Computed values

| Formula | Symmetry | Case | Method | Remark | Result |
|---|---|---|---|---|---|
| Al23O27N5 | R3m | - | r2SCAN | - | ionisation energy of a hydrogen-like donor 78.44 meV; hydrogenic donor radius 9.7 Å; ε_static (point-charge screening) 9.4 |
| RbBF4 | P4_2/nmc | - | an estimate of Eu²⁺'s light (r2SCAN+U ΔSCF and a learned potential's force constants, scaled to measurement) | - | estimated photon energy of the 5d–4f luminescence of divalent europium 3.59 eV |
| InBiBa2O6 | R-3 | - | DD-r2SCANH with spin-orbit coupling | - | computed band gap E_g 1.82 eV |
| +2% strained Pt3Rh/Pd/Pt(111) surface at 50 °C | - | - | RPBE | - | ε_d -1.97 eV; lowest swap energy with the first subsurface layer -0.41 eV; CO adsorption energy E_ads -1.80 eV |
| IrNa2B | P-3m1 | - | r2SCAN | - | ρ 5.22 g/cm^3; E_coh 3.60 eV/atom; DOS at E_F 0.28 per eV per atom |
| Mg3BN3 | P63/mmc | - | the study of doping limits (r2SCAN, against HSE06's band edges) | - | p-type Fermi level limit above E_v 0.42 eV; E_CBM − E_pin for n-type doping -1.20 eV |
| MoCe2N3 | Immm | - | r2SCAN+rVV10 | - | ρ 8.20 g/cm^3; formation energy ΔE_cp relative to the most competing phases 39 meV/atom; E_coh 6.27 eV/atom; DOS at E_F 0.66 per eV per atom |
| FeCoAs | P-62m | - | r2SCAN | - | net spin moment 0.00 μB/atom |
| IrSi2 | C2/m | - | r2SCAN | - | formation energy ΔE_cp relative to the most competing phases 42 meV/atom; DOS at E_F 0.14 per eV per atom |
| TcMn3Sb2 | P-4m2 | - | r2SCAN | - | energy advantage of parallel spin alignment over the best alternative arrangement -55 meV per magnetic atom |
| α-SrBr2 | - | - | r2SCAN+rVV10 | - | net spin moment 0.00 μB/atom |
| ZnCdSe2 on +0.25%-strained GaInAs2 (cation first) | - | - | VASP (PBE) | positive if it keeps its carrier in the second material | ΔE_v 0.964 eV |
| silicon (dopant: gallium, concentration: 10^19 atoms/cm³, growth temperature: 1000 °C) | - | - | VASP (PBEsol with hybrid band edges) | - | log10 of the hole concentration in cm⁻³ 19.00; log10 of the compensating charge concentration in cm⁻³ 13.07; base-10 logarithm of the equilibrium solubility in cm⁻³ 19.69; supersaturation expressed as a chemical potential difference -0.308 eV |
| Mg2(F₂BDC)(BDC)(TED) (TED = triethylenediamine) | - | - | r2SCAN-D4 | - | NF3 binding energy 20.9 kJ mol⁻¹; ρ 0.743 g/cm^3; largest included sphere D_i 9.09 Å; largest free sphere diameter 7.3 Å |
| Au2Ag2Np | C2/m | - | r2SCAN | - | atomic volume 20.5 Å3/atom |
| Cu2ErGe2 | I4/mmm | H interstitial | r2SCAN | 4f moments left out | single-atom hydrogen binding energy in the host -0.89 eV; volume change on inserting one H atom 4.4 Å3; H-induced change in net cell magnetic moment (one atom added) 0.00 Bohr magnetons |